Calculated properties

precursor complex for the gas-phase InCl₃ + SiCl₂ → In(SiCl₃)Cl₂ insertion, total electron spin 0
functional: r2SCAN-D4//ωB97X-D3(BJ)
remark: not checked against measurements
enthalpy at 298 K relative to the separated reactants: -80.0 kJ/mol

the product complex of the gas-phase silylation Cu(iPr-amd) + SiH4 → Cu(SiH3) + HiPr-amd, singlet; HiPr-amd: N,N'-diisopropylacetamidine, iPr-amd: N,N'-diisopropylacetamidinate
functional: PBE0-D3(BJ)//ωB97X-D3(BJ)
remark: not checked against measurements
enthalpy at 298 K relative to the separated reactants: -166.5 kJ/mol

intermediate of the gas-phase reaction Al(CH3CH(CH3)O)(CH3)2 + Si(OH)3(Si(OH)3) → Al(Si(OH)3)(CH3)2 + Si(OH)3(OCH(CH3)2), singlet, whose only reacting bonds are the old Al-O and the new Si-O; second reactant: a molecular model of an oxygen vacancy, which is an Si-Si bond; surface modeled: silica
functional: PBE0-D3(BJ)//ωB97X-D3(BJ)
remark: not checked against measurements
enthalpy at 298 K relative to the separated reactants: -70.0 kJ/mol

product complex of the gas-phase oxygen transfer MoO2Br2 + CO → MoOBr2 + CO2, total electron spin 0
functional: PBE0-D3(BJ)//ωB97X-D3(BJ)
remark: not checked against measurements; spin-contaminated
enthalpy at 298 K relative to the separated reactants: 28.3 kJ/mol

the product complex of the gas-phase reaction MoF6 + Si(NH2)4 → Mo(NH2)F5 + SiF(NH2)3, singlet; second reactant: a molecular model of an amino group; surface modeled: silicon nitride
functional: r2SCAN-D4//ωB97X-D3(BJ)
remark: not checked against measurements
enthalpy at 298 K relative to the separated reactants: -102.8 kJ/mol

reactant complex of the gas-phase reaction CH3CH2SH + Si(OH)3(Si(OH)3) → SiH(OH)3 + Si(OH)3(SCH2CH3), singlet; second reactant: a molecular model of an oxygen vacancy, which is an Si-Si bond; surface modeled: silica
functional: ωB97M-V//ωB97X-D3(BJ)
remark: not checked against measurements
enthalpy at 298 K relative to the separated reactants: -26.5 kJ/mol

reactant-side complex (gas-phase ligand exchange, GaF₃ + AlH(CH₃)₂ → GaHF₂ + Al(CH₃)₂F), total electron spin 0
functional: r2SCAN-D4//ωB97X-D3(BJ)
remark: not checked against measurements
enthalpy at 298 K relative to the separated reactants: -198.4 kJ/mol

reactant complex of the gas-phase abstraction MoHCp(CO)3 + OH → MoCp(CO)3 + H2O, multiplicity = 2
functional: PBE0-D3(BJ)//ωB97X-D3(BJ)
remark: not checked against measurements
enthalpy at 298 K relative to the separated reactants: -43.4 kJ/mol

product complex of the gas-phase protolysis Ru(EtCp)(dmpd) + CH3OH → Ru(CH3O)(EtCp) + Hdmpd, singlet; Hdmpd: 2,4-dimethyl-1,3-pentadiene, dmpd: 2,4-dimethylpentadienyl
functional: r2SCAN-D4//ωB97X-D3(BJ)
remark: not checked against measurements
enthalpy at 298 K relative to the separated reactants: 20.9 kJ/mol

the reactant complex of the gas-phase ligand exchange Rh(C2H4)2(acac) + BH3 → RhH(C2H4)2 + BH2OC(CH3)(CHC(CH3)(O)), singlet; acac: acetylacetonate
functional: r2SCAN-D4//ωB97X-D3(BJ)
remark: not checked against measurements
enthalpy at 298 K relative to the separated reactants: -74.8 kJ/mol

the reactant complex of the gas-phase reaction MoOF4 + Si(OOH)(OSiH3)3 → MoO(OOSi(OSiH3)3)F3 + HF, singlet; second reactant: a molecular model of a hydroperoxide; surface modeled: silica
functional: PW6B95-D3(BJ)//ωB97X-D3(BJ)
remark: not checked against measurements
enthalpy at 298 K relative to the separated reactants: -75.5 kJ/mol

the reactant complex of the gas-phase reaction HfCl4 + Si(NH2)4 → Hf(NHSi(NH2)3)Cl3 + HCl, singlet; second reactant: a molecular model of an amino group; surface modeled: silicon nitride
functional: PW6B95-D3(BJ)//ωB97X-D3(BJ)
remark: not checked against measurements
enthalpy at 298 K relative to the separated reactants: -158.0 kJ/mol

gas-phase association complex of MoOCl₄ and cyclo-(OSiH₂OSiH₂OSiH₂OSiH₂) preceding formation of MoO(OSiH₂OSiH₂OSiH₂OSiH₂Cl)Cl₃, singlet; second reactant: a molecular model of a siloxane ring of four Si; surface modeled: silica
functional: ωB97M-V//ωB97X-D3(BJ)
remark: not checked against measurements
enthalpy at 298 K relative to the separated reactants: -40.7 kJ/mol

intermediate of the gas-phase protolysis CoCp2 + HI → CoCpI + CpH, doublet, whose only reacting bonds are the old Co-C and the new H-C
functional: r2SCAN-D4//ωB97X-D3(BJ)
remark: not checked against measurements
enthalpy at 298 K relative to the separated reactants: 26.5 kJ/mol

reactant complex of the gas-phase reaction Hf(N(CH3)2)4 + cyclo[NHSiH2NHSiH2] → Hf(NHSiH2NHSiH2N(CH3)2)(N(CH3)2)3, singlet; second reactant: a molecular model of a silazane ring of two Si; surface modeled: silicon nitride
functional: r2SCAN-D4//ωB97X-D3(BJ)
remark: not checked against measurements; a structure keeps a stray imaginary mode
enthalpy at 298 K relative to the separated reactants: -63.0 kJ/mol

product complex of the gas-phase protolysis InCp + HCOOH → In(HCOO) + CpH, total electron spin 0
functional: PW6B95-D3(BJ)//ωB97X-D3(BJ)
remark: not checked against measurements
enthalpy at 298 K relative to the separated reactants: -24.0 kJ/mol

reactant complex of the gas-phase reaction Hf(N(CH3)2)4 + SiH(NH2)3 → HfH(N(CH3)2)3 + Si(NH2)3(N(CH3)2), singlet; second reactant: a molecular model of a hydride on nitride; surface modeled: silicon nitride
functional: PW6B95-D3(BJ)//ωB97X-D3(BJ)
remark: not checked against measurements
enthalpy at 298 K relative to the separated reactants: -96.7 kJ/mol

intermediate of the gas-phase oxidative addition Ru(Me-amd)2(CO) + H2 → RuH2(Me-amd)2(CO), singlet, with both the old and the new bonds; Me-amd: N,N'-dimethylacetamidinate
functional: ωB97M-V//ωB97X-D3(BJ)
remark: not checked against measurements
enthalpy at 298 K relative to the separated reactants: -62.5 kJ/mol

complex formed by MoOCl₄ and Si(NH₂)(OSiH₃)₃ before they react in the gas phase to yield Mo(OSi(OSiH₃)₃)(NH₂)Cl₄, singlet; second reactant: a molecular model of an amino group on oxide; surface modeled: silicon oxynitride
functional: PBE0-D3(BJ)//ωB97X-D3(BJ)
remark: not checked against measurements
enthalpy at 298 K relative to the separated reactants: -58.8 kJ/mol

gas-phase adduct of BCl₃ with HN(CH₃)₂ preceding protonolysis to BCl₂N(CH₃)₂ and HCl, total electron spin 0
functional: PBE0-D3(BJ)//ωB97X-D3(BJ)
remark: not checked against measurements
enthalpy at 298 K relative to the separated reactants: -134.3 kJ/mol

reactant-side complex (gas-phase ligand exchange, MoCl₅ + SiH(CH₃)₃ → MoHCl₄ + SiCl(CH₃)₃), multiplicity = 2
functional: PBE0-D3(BJ)//ωB97X-D3(BJ)
remark: not checked against measurements
enthalpy at 298 K relative to the separated reactants: -46.6 kJ/mol

entrance-channel complex of the gas-phase RhCl₃ + HCl → RhHCl₄ oxidative addition, total electron spin 0
functional: ωB97M-V//ωB97X-D3(BJ)
remark: not checked against measurements; a ground state's spin is unsure
enthalpy at 298 K relative to the separated reactants: -49.1 kJ/mol

the reactant complex of the gas-phase abstraction CuCl + SiCl3 → Cu + SiCl4, doublet
functional: PBE0-D3(BJ)//ωB97X-D3(BJ)
remark: not checked against measurements
enthalpy at 298 K relative to the separated reactants: -127.5 kJ/mol

an intermediate of the gas-phase reaction MoOF4 + Si(NH2)3 → MoF4 + Si(O)(NH2)3, doublet, with both the old and the new bonds; second reactant: a molecular model of a K centre, which is a threefold Si with an unpaired electron; surface modeled: silicon nitride
functional: r2SCAN-D4//ωB97X-D3(BJ)
remark: not checked against measurements
enthalpy at 298 K relative to the separated reactants: -255.5 kJ/mol